First-principles data

formula	symmetry	system	theory	remark	average electron effective mass [m0]
MnTiF6	No. 2	-	DFT (PBEsol)	doubtful	2.97
Ba4Zr3TiO12	No. 123	at p = 8 GPa	r²SCAN+rVV10	-	0.74